Simulation summary

compound, symmetry, system, method, remark, result
InAgAu3, P3m1, "neutral In_Au defect (next to 3 Ag, 6 Au and 2 In), calculated in a cell of 30 atoms", DFT-r2SCAN, -, mean radial displacement of the defect's first coordination shell (positive outward) 0.027 Å; displacement d_max of the most displaced host atom 0.140 Å
GeSnO4, Cmmm, -, HSE06@PBE, -, computed lowest direct bandgap 2.432 eV
rock-salt BaSe, Fm-3m, "(110) surface, 9.4 Å film", DFT-r2SCAN, doubtful: it includes the strain energy of another functional's geometry, γ_surf 0.65 J m-2
Zn3CdO4, Amm2, -, DFT-PBEsol, -, shear modulus (VRH average) 26.98 GPa; Young's modulus (Voigt–Reuss–Hill average) 75.29 GPa
Ga2InScO6, R3, -, SevenNet-0 (machine-learned potential), -, compression modulus 180 GPa
TiZr3O8, Fmm2, "N_O defect (3-fold site), substitution level 1/16", DFT-r2SCAN, doubtful, highest spin moment of any atom 0.567 μ_B
SnPbS2 (11-20), R-3m, 6.3 Å slab, DFT-PBE, -, mean nearest-neighbour (NN) spacing 2.785 Å; vertical distance between the film's topmost and bottommost nuclei 4.006 Å; minimum nearest-neighbour distance 2.656 Å
GaH3, Fd-3m, -, revPBE+D3(BJ), -, average volume per atom 12.6 Å^3/atom